Computed values

Crystal, Symmetry, Method, Remark, Net moment [μB per atom]
pyrochlore Lu2Hf2O7, -, r2SCAN+rVV10, -, 0.00
TiTaN2, P4/mmm, DFT-r2SCAN, -, 0.00
CuPt2S4, I4_1/amd, DFT-HSE06, -, 0.08
LaPd2Sb2, P4/nmm, DFT-r2SCAN, -, 0.00
LiNb8O10, I4_1/amd, DFT-r2SCAN, -, 0.00
cubic Nb3Sn, -, DFT (LDA), -, 0.00
La7YTi8Sb8O48, P312, DFT-HSE06, -, 0.00
Nd6Pd13Zn4, Im-3m, DFT-r2SCAN, 4f moments left out, 0.00
V2Sb, P4/nmm, DFT-r2SCAN, the magnetic order is undecided, 0.24
Ca16LaZr15O48, P-1, r2SCAN0, the magnetic order is undecided, 0.01
Cd5Se4S, I-4, DFT-r2SCAN, -, 0.00
HfTi7Nb8C16, P-1, DFT-r2SCAN, -, 0.00